First-principles data

SrPbMgH<sub>6</sub> (strontium lead magnesium hydride) in P3m1, in the unit cell of BaSrMgH<sub>6</sub>; hybrid DFT (HSE06); elastic modulus C<sub>33</sub> 40.16 GPa; elastic modulus C<sub>44</sub> 9.90 GPa; Voigt-Reuss-Hill Poisson ratio ν<sub>VRH</sub> 0.204; longitudinal sound speed in the polycrystalline material 3.028 km s⁻¹; transverse elastic wave velocity in the polycrystal 1.846 km s⁻¹; elastic-constant Debye temperature T<sub>D</sub> 257.7 K